DFT results

| formula | system | functional | remark | result |
|---|---|---|---|---|
| (101) surface of α-cristobalite SiO2 with 4.9 Q³ silanols per nm² | reaction O-Si(SiCl3)Cl2* + iPrOH → O-Si(SiCl3)Cl(OiPr)* + HCl (co-reactant's ligand exchange; following O-H* + Si2Cl6 → O-Si(SiCl3)Cl2* + HCl; the grafted Si is bonded to one O of the surface; SiCl3 = trichlorosilyl), A_cell = 1.63 nm² | r2SCAN+rVV10 | - | E_HOMO − E_vac of the slab before the reaction step -7.78 eV; position of the initial slab's lowest empty electronic state relative to E_vac -1.76 eV; outward dipole moment of the cell at the transition state relative to the unreacted surface 0.05 e Å; Hirshfeld partial charge of the reacting Si at the TS 0.37 e |
| otherwise clean GaP(110) | reaction SH* → S* + H* (decomposition of an adsorbed fragment; the group's H moves to a surface P atom that is three or more bonds from its site, and its S atom bonds to a surface Ga atom that is two bonds from its site) at two bonded surface atoms (Ga-SH and P-H), 1.25 nm² cell | r2SCAN+rVV10 | its k-points omit Γ, so the gap may be too wide | E_HOMO − E_vac of the slab before the reaction step -5.79 eV; position of the initial slab's lowest empty electronic state relative to E_vac -3.90 eV |
| H/Ge(111) at a coverage of one H on every top-layer Ge atom | etch step (*Ge)GeCl3 → *GeCl + GeCl2(g) (GeCl2 leaving), A_cell = 1.25 nm² | r2SCAN+rVV10 | its k-points omit Γ, so the gap may be too wide | E_HOMO − E_vac of the slab before reaction -5.34 eV; lowest unoccupied orbital energy of the initial slab on the absolute vacuum scale -3.85 eV; highest occupied eigenvalue of the reacted slab, referenced to the vacuum level, with no gas-phase products present -4.99 eV; slab LUMO energy vs. vacuum after reaction, with any gas-phase product removed -3.50 eV |